We ran DFT-PBEsol on L10 RhV(101) surface (6.5 Å slab) and found that its calculated energy gap is 0.0 eV.
We ran DFT (LDA) on tetragonal NSc₃Si(100) surface [P4/mbm, no. 127] (12.1 Å slab) and found that its electron work function is 2.7 eV.
We ran TM on the (100) surface of CsNa2TaS4 [I-42m] (3.6 Å film) (remark: doubtful: it includes the strain energy of another functional's geometry) and found that its surface energy σ is 0.3 J m-2.
We ran BEEF-vdW on a neutral vacancy on the Zn sublattice (site 1 of 3) in tetragonal Al₃Ca₂MgZn₄ [P4̄m2, no. 115] (30 atoms per supercell, pure elements as reference) (remark: doubtful: it includes the strain energy of another functional's geometry) and found that its E_f is 0.6 eV.
We ran rSCAN on a (100)-oriented film of GaSb (≈14 Å thick, Sb → As substitution at the outermost Sb sites) (remark: doubtful) and found that its electron work function is 4.4 eV.
We ran DFT (LDA) on triclinic Mg₄SSe₄Zn [P1, no. 1] and found that its calculated energy gap is 2.4 eV.
We ran DFT-HSE06 on cubic Cl₆Cs₂MnTl(110) surface [Fm3̄m, no. 225] (7.5 Å slab) and found that its electron affinity (EA) is 5.2 eV.
When rock salt PuTe(110) surface (4.3 Å slab) is calculated with DFT (LDA), the density of states N(E) averaged over approximately E_F ± 0.2 eV is 5.049 states/eV per atom, the spin polarisation in the vicinity of the Fermi level is 99.93 % and the max. atomic spin moment m_s is 5.340 μB.
We ran WC on rhombohedral Cu₄NiSe₈Zn [R3m, no. 160] (remark: doubtful: it includes the strain energy of another functional's geometry) and found that its mixing enthalpy with respect to F4̄3m Zn₅NiSe₈ and F4̄3m Cu₅NiSe₈ is 1.785 meV per atom.
When rhombohedral NiSi₂Sr [R3̄m, no. 166] is calculated with MACE-MPA-0 (machine-learned potential), the G_VRH is 52.19 GPa, the Young's modulus (Voigt–Reuss–Hill average) is 129.5 GPa, the c11 is 198.8 GPa, the c12 is 65.46 GPa, the c13 is 35.44 GPa and the c33 is 115.5 GPa.
We ran DFT-PBEsol on a neutral Ag interstitial in Ag3VSe4 [P-43m] (32-atom cell) and found that its net magnetic moment of the simulation cell (spin only) is 1 μB and its max. atomic spin moment m_s is 0.309 μB.
When orthorhombic Al₈Ir₅Pt₂Rh [Fmmm, no. 69] is calculated with MS-PBEl, the density of states N(E) averaged over approximately E_F ± 0.4 eV is 0.248 states/eV per atom.
When Cu replacing Ge in A15 GeMo₃ (1/8 substitution) is calculated with OFR2, the density of states N(E) averaged over approximately E_F ± 0.4 eV is 0.484 states/eV per atom.
We ran DFT-r2SCAN on Pd replacing Pt (site 2 of 2) in monoclinic IrLa₃Pt₂ [C2/m, no. 12] (1/12 substitution) and found that its density of states N(E) averaged over approximately E_F ± 0.4 eV is 0.589 states/eV per atom.
When a neutral Ge vacancy in Rb2ZnGe [Cmcm] (32-atom cell) is calculated with DFT-HSE06 (remark: doubtful: the moment doesn't fit the electron count, so bands are partly filled on this k-mesh), the calculated width of the largest electronic gap close to E_F is 0.220 eV, the calculated energy of the lowest unoccupied state relative to the highest occupied state is 0.000 eV, the net magnetic moment of the simulation cell (spin only) is 1.25 μB and the max. atomic spin moment m_s is 0.041 μB.
When rhombohedral Al₂Ga₃P₃Sb₂(112̄0) surface [R3m, no. 160] (4.0 Å slab) is calculated with DFT-r2SCAN, the calculated energy gap is 2.0 eV.